{"compound": "beta-yttrium disilicate", "space_group": "C2/m", "system": "+1% uniaxial strain along [001]", "method": "HSE06", "calculated bandgap energy [eV]": 6.56}
{"compound": "cubic Fe3GaN", "space_group": "Pm-3m", "method": "LDA", "calculated bandgap energy [eV]": 0.00}